DFT-r2SCAN run on KClF4 (I4/mcm) finished: density ρ = 2.50 g/cm³, formation energy ΔE_cp relative to the most competing phases = -97 meV per atom, cohesive energy of the solid = 2.49 eV per atom
DFT-r2SCAN run on Li2Sc2TiGa2H4 (I4/mmm) finished: density ρ = 3.68 g/cm³, formation energy ΔE_cp relative to the most competing phases = 74 meV per atom, cohesive energy of the solid = 3.34 eV per atom, electronic DOS g(E_F) = 0.32 per eV per atom
r2SCAN+U run on NiIn₃O₆ (P3̄) finished: density ρ = 6.95 g/cm³, formation energy ΔE_cp relative to the most competing phases = 79 meV per atom, electronic DOS g(E_F) = 0.10 per eV per atom
DFT-r2SCAN run on Ti6CrFe5N2 (P4mm) finished: density ρ = 6.19 g/cm³, formation energy ΔE_cp relative to the most competing phases = 100 meV per atom, cohesive energy of the solid = 5.23 eV per atom, electronic DOS g(E_F) = 0.43 per eV per atom
r2SCAN+rVV10 run on Ca2TeBr2 (P-3m1) finished: density ρ = 3.79 g/cm³, formation energy ΔE_cp relative to the most competing phases = 11 meV per atom, cohesive energy of the solid = 4.12 eV per atom
DFT-r2SCAN run on Mg5B4 (R-3m) finished: density ρ = 2.22 g/cm³, formation energy ΔE_cp relative to the most competing phases = 8 meV per atom, cohesive energy of the solid = 3.81 eV per atom, electronic DOS g(E_F) = 0.27 per eV per atom
DFT-r2SCAN run on GaAlBN3 (P21) finished: density ρ = 4.17 g/cm³, formation energy ΔE_cp relative to the most competing phases = 111 meV per atom, cohesive energy of the solid = 5.61 eV per atom
DFT-r2SCAN run on Rb₂K₂ZrPo₄ (P4̄) finished: density ρ = 4.52 g/cm³, formation energy ΔE_cp relative to the most competing phases = 31 meV per atom, cohesive energy of the solid = 2.97 eV per atom
r2SCAN+U run on DyCrGeO₅ (Pbam) finished: density ρ = 6.94 g/cm³, formation energy ΔE_cp relative to the most competing phases = -12 meV per atom
DFT-r2SCAN run on NaBaV₂O₅ (P4/mmm) finished: density ρ = 5.18 g/cm³, formation energy ΔE_cp relative to the most competing phases = 186 meV per atom, cohesive energy of the solid = 5.53 eV per atom, electronic DOS g(E_F) = 0.23 per eV per atom
DFT-r2SCAN run on Th₃Pt₄Sb₄ (P4̄3m) finished: density ρ = 10.62 g/cm³, formation energy ΔE_cp relative to the most competing phases = 207 meV per atom, cohesive energy of the solid = 5.59 eV per atom
r2SCAN+rVV10 run on RhMo₂Te₄ (P1̄) finished: density ρ = 7.62 g/cm³, formation energy ΔE_cp relative to the most competing phases = 9 meV per atom, cohesive energy of the solid = 4.32 eV per atom, electronic DOS g(E_F) = 0.35 per eV per atom
DFT-r2SCAN run on antiperovskite Mn₃ZnN finished: density ρ = 6.62 g/cm³, formation energy ΔE_cp relative to the most competing phases = -32 meV per atom, cohesive energy of the solid = 3.56 eV per atom, electronic DOS g(E_F) = 0.37 per eV per atom
DFT-r2SCAN run on Cu₅Ti₅Ta₄NbO₂₅ (Pnma) finished: density ρ = 5.07 g/cm³, formation energy ΔE_cp relative to the most competing phases = 41 meV per atom, cohesive energy of the solid = 6.44 eV per atom, electronic DOS g(E_F) = 0.00 per eV per atom
DFT-r2SCAN run on Ba₂NiAs₂ (C2/c) finished: density ρ = 5.65 g/cm³, formation energy ΔE_cp relative to the most competing phases = 65 meV per atom, cohesive energy of the solid = 3.90 eV per atom, electronic DOS g(E_F) = 0.31 per eV per atom
DFT-r2SCAN run on NaSrNbVO₆ (I4₁22) finished: density ρ = 4.93 g/cm³, formation energy ΔE_cp relative to the most competing phases = 42 meV per atom, cohesive energy of the solid = 5.96 eV per atom, electronic DOS g(E_F) = 0.06 per eV per atom